According to rev-vdW-DF2, the band of the wag of NH2 bonded to Ga (mixed with the rock of NH2 bonded to Ga; the highest in wavenumber of 3 such; 6 modes per cell) on (3 NH2 + NH3)/GaN(0001) with one adsorbate atop every surface Ga (A_cell = 1.0 nm²) (remark: not checked against measurements; the slab has an unscreened polarization field) has a surface-normal component of the infrared intensity per cell of 46 km/mol.
According to ωB97X-D3(BJ), the abstraction reaction MoF6 + H → MoF5 + HF in the gas phase has a ΔS‡(298 K, 1 bar) relative to separated reactants on the doublet surface of -69.5 J/(mol K) and a ZPE correction to the doublet barrier height measured from the isolated reactants of 3.3 kJ/mol.
At the HSE06 + a hydrogenic model with r2SCAN's band mass level, B substituting for O in anatase TiO2 (space group No. 141) (remark: an unsure finite-size correction; the host's gap is unsure) shows a (+5/+4) transition level above the valence band of 3.57 eV and a (+5/+4) transition level below the conduction band of 0.11 eV.
At the ωB97M-V//ωB97X-D3(BJ) level, gaseous GaMe2(GeH3) (name: (germyl)dimethylgallium) (remark: not checked against measurements) shows a vertical ionization potential of 9.03 eV, an AIE of 8.12 eV, an EA_ad of 0.42 eV and a VDE of the anion of 1.21 eV.
According to r2SCAN meta-GGA, an In atom (neighbours O at 2.14, 2.15, 2.20, 2.25 and 2.26 Å; H at 1.78 Å; nearest metal Zn at 3.00 Å; 1.78 Å from the defect) at interstitial H (charge -1; as H on metal; nearest metals In at 1.8 Å, Ga at 2.2 Å, Zn at 2.3 Å, In at 3.1 Å and In at 3.3 Å) in amorphous oxide with a metal composition of In:Ga:Zn = 3:1:2 (remark: not checked against measurements; a learned potential made the glass; usually not the lowest form at this charge; without the cell's charged background, about 0.2 eV higher per unit of positive charge; with the core hole its sign may differ) has an initial-state In 1s core-level binding energy shift relative to the In average in the defect-free film of -0.34 eV and an initial-state ΔBE(In 1s) vs. the same atom without the defect of -0.49 eV.
According to rev-vdW-DF2//r2SCAN+rVV10, the reaction O-H* + MoCl5 → O-MoCl4* + HCl at a full inhibitor layer of butyl(dimethylamino)dimethylsilane (bound by SiMe2(nBu)(NMe2) + H* → SiC6H15* + C2H7N; 2.7 per nm²), less one molecule per cell, on a-Al2O3 with a surface OH coverage of 7.2 per nm² (slab cell with a surface area of 1.11 nm²) (remark: not checked against measurements; an unconfirmed saddle; one patch of a glass that a learned potential made; the reference layer relaxed to a lower form; the slab has a lower form) has a TS energy relative to separated reactants of 0.14 eV, a reaction barrier from the adsorbed state of 1.12 eV and a ΔE‡ shift of the TS level by the inhibitor (inhibited − uninhibited, best site on each) of 1.15 eV.
According to transition-state theory on ωB97M(2)//PBE0-D3(BJ), the gas-phase reaction Ge(NMe2)4 + NH3 → Ge(NH2)(NMe2)3 + HNMe2 (remark: not checked against measurements; the barrier from the reactants' complex may be much higher) has a log10 of the pseudo-first-order rate constant in s⁻¹ at 100 Pa of co-reactant and 200 °C of -11.7, a log10 of the pseudo-first-order rate constant in s⁻¹ at 100 Pa of co-reactant and 300 °C of -9.2 and a log10 of the pseudo-first-order rate constant in s⁻¹ at 100 Pa of co-reactant and 400 °C of -7.4.
At the optB88-vdW//rev-vdW-DF2 level, a layer of I adatoms on the Si-terminated TiSi(210) surface (b < c < a setting) (lateral cell area: 0.97 nm²) (remark: not checked against measurements) shows an E_f per adsorbate at 8.2 nm⁻² (average, referenced to I2(g)) of -1.19 eV.
According to RPBE//rev-vdW-DF2, AlH3Cl* dissociation to AlH2Cl* + H* on the Al3Sc(111) surface exposing both Al and Sc (remark: this method puts whole depositions too far uphill) has a surface reaction energy ΔE, each adsorbate in its own cell of -0.50 eV.
According to LAK on r2SCAN geometries, a Zn atom (bonded to 4 O; 3.91 Å from the defect) at interstitial H (charge -1; as H on metal; nearest metals Zn at 1.6 Å, Zn at 1.8 Å, Zn at 2.6 Å, Ga at 2.9 Å and Zn at 3.2 Å) in amorphous Ga-Zn mixed oxide with a molar Ga-to-Zn ratio of 1:5 (remark: such values missed their lab check; a learned potential made the glass; usually not the lowest form at this charge) has a ⁶⁷Zn NQCC (C_Q) of 16.8 MHz.
At the RPBE level, Cu (space group No. 225) (compressed along the [110] axis, cell otherwise free to relax) shows a true compressive stress at 0.8% compression of 1.09 GPa, a true compressive stress at 2% compression of 3.03 GPa, a true compressive stress at 4% compression of 7.11 GPa and a true compressive stress at 6% compression of 12.4 GPa.
At the HSE06 hybrid DFT level, a Si dangling bond (backed by three Si, a centre of the Pb family) near the interface of SiO2 on Si(001) (model 2) (1.2 Å into the Si from interface 2, total charge 0, reaction: Si-H + HF → Si-F + H2) (remark: one path at one site in one model; the products have a lower arrangement; not checked against measurements) shows a final-state energy minus the summed energies of the separate neutral passivated site and gas-phase HF molecule of -0.10 eV.